LDA+SOC gives Ge₃SSeTe (space group P3m1, no. 156) a calculated Eg of 0.22 eV.